rVV10 predicts that MoCl3Br (Immm) has a formation energy per atom of -1.03 eV per atom.